formula & symmetry & case & theory & remark & result & lab value \\
\hline
Mg2Ta4Se3S5 & Pm & - & r2SCAN & - & v$_{t}$ (polycrystal) 2.810 km s⁻¹; Debye temperature derived from elastic moduli 347.8 K & - \\
Ta2CuAl5 & P4/mmm & Zn substituting for Cu, 1 in 4 & PBEsol & - & energy of substitution -0.65 eV & - \\
CaCu4As2 & R-3m & Zn substituting for Cu (next to 4 As and 6 Cu), 1 in 16 & r2SCAN & - & lattice constant a 4.115 Å; c 22.81 Å; average distance from the dopant site to its 10 nearest neighbors 2.639 Å; per-atom volume change ΔV/V$_{0}$ 0.493 % & - \\
InP & P42/mnm & (001) surface, 6.2 Å film & PBEsol & - & electron affinity χ 4.63 eV & InP (F-43m): electron affinity = 4.4 eV (300 K) \\
Mo2SSe3 & - & sheet & HSE06 & doubtful & ionization potential (IP) 6.07 eV & - \\
monoclinic BaAgF$_{6}$ & #12 & - & r2SCAN & - & density of states N(E) averaged over approximately E$_{F}$ ± 0.2 eV 0.386 states/eV per atom & - \\
monoclinic Bi$_{6}$O$_{3}$GeS$_{5}$ & #8 & far configuration & r2SCAN & doubtful: the moment doesn't fit the electron count, so bands are partly filled on this k-mesh & calculated gap between the highest occupied and lowest unoccupied levels 0.000 eV & - \\
monoclinic TiAu$_{9}$(010) surface & #12 & 8.0 Å thick & HSE06 & - & calculated band gap 0.00 eV & - \\
orthorhombic V$_{2}$TaNbO$_{8}$ & #71 & - & r2SCAN & doubtful: the run may have ended in a false, metastable or unconverged electronic or spin state & density of states N(E) averaged over approximately E$_{F}$ ± 0.4 eV 0.360 states/eV per atom; spin polarization near E$_{F}$ 95.34 % & - \\
wolframite-type iron(II) molybdate(110) surface & #13 & 10.7 Å thick & r2SCAN & doubtful & net magnetization 0.65 μB/atom & - \\
tetragonal LaAuAgGe$_{2}$ & #119 & - & PET-MAD-S 1.6 (machine-learned potential) & - & atomic volume 20.7 Å^3/atom & - \\
MgPd4In3 & I4/mmm & neutral Pd-on-In antisite (8-fold site), 32-atom cell, from the pure elements & optB88-vdW & doubtful: it includes the strain energy of another functional's geometry & formation energy 0.36 eV & - \\
Ti2TaMn3 & P4/mmm & (110) surface, 4.2 Å film & r2SCAN & doubtful: a missing or small moment may come from starting with too little spin, or none & E$_{surf}$ 2.85 J/m² & - \\
rhombohedral La$_{3}$ZnN(11$\bar{2}$0) surface & #167 & 14.1 Å thick & PBEsol & - & density of states N(E) averaged over approximately E$_{F}$ ± 0.2 eV 0.864 states/eV per atom & - \\
monoclinic Sc$_{2}$MnFeCGe$_{2}$(010) surface & #8 & 5.5 Å thick & PBEsol & - & density of states N(E) averaged over approximately E$_{F}$ ± 0.2 eV 0.779 states/eV per atom; spin polarization near E$_{F}$ 1.90 %; maximum local spin moment 1.793 Bohr magnetons & - \\
Sn4S5Te3 & P3m1 & - & r2SCAN+D3(BJ) & - & lattice constant a 3.820 Å; c 25.00 Å & - \\